Simulation summary

crystal; space group; system; theory; remark; result; experimental value
GeBiGaTe₄; No. 160; biaxially strained by -2% in the (0001) plane; rev-vdW-DF2; -; "lattice constant a 4.142 Å; lattice constant c 41.16 Å; density 7.020 g/cm³; mean distance to the nearest neighbour 2.920 Å; shortest distance from Bi to its first shell of neighbours 3.040 Å; longest distance from Bi to its first shell of neighbours 3.266 Å"; -
NbRu2Al; P4/mmm; -; r2SCAN meta-GGA; without LO-TO splitting; top optical phonon 377 cm⁻¹; -
δ-MoN; P63mc; -1% uniaxial strain along [0001]; WC; -; density of states within about 0.4 eV of the Fermi level 0.399 states/eV per atom; -
Au; -; -; PW91; -; elastic constant C44 38.89 GPa; C44 = 42.4 GPa (fcc, single crystal, 300 K)
V4Mn2O9F3; Amm2; -; PBE+U; -; "lattice constant a 9.144 Å; lattice constant b 6.352 Å; lattice constant c 6.715 Å"; -
1T-TiSe2; P-3m1; -; DFT (PBE); -; "density of states within about 0.2 eV of the Fermi level 0.291 states/eV per atom; mean Fermi velocity 3.465 10⁵ m/s"; -
InTlMg₁₀; No. 5; biaxially strained by -3.6% in the (001) plane; PET-MAD-S 1.6 (machine-learned potential); -; volume 21.9 Å³ per atom; -
Ge2SbAsS5; P3m1; -; DFT-LDA; -; hole mass (harmonic mean over directions) 1.217 m_e; -
MgMnSSe; Pmm2; -; DFT (PBE); not the ground state; "shear modulus (Hill average) 16.41 GPa; Young's modulus (Hill average) 44.56 GPa; largest spin moment on one atom 4.161 μB; hole mass (harmonic mean over directions) 0.455 m_e"; -
MoMn2P12; C2/c; -; DFT (PBE); -; net moment 0.00 μB per atom; -
Sn₂NiCu₅; No. 25; uniaxial [001] strain of +2.4%, laterally clamped; r2SCAN meta-GGA; doubtful; energy relative to the unstrained cell 3.511 meV/atom; -
InMg₅; No. 155; -; DFT (PBEsol); -; "density 2.928 g/cm³; mean distance to the nearest neighbour 3.149 Å; lattice constant a 5.488 Å; lattice constant c 15.41 Å; mean distance from the In site to its 12 nearest neighbours 3.161 Å"; -